Calculated properties

a (110)-stacked superlattice of perovskite-structured SrTiO₃ and SrZrO₃ (3 and 1 cation planes in turn, stress-free) was studied in DFT-LDA (remark: not checked against measurements), where its relative energy ΔE referenced to 0.75 perovskite SrTiO₃ and 0.25 perovskite SrZrO₃ equals 83.7 meV per formula unit.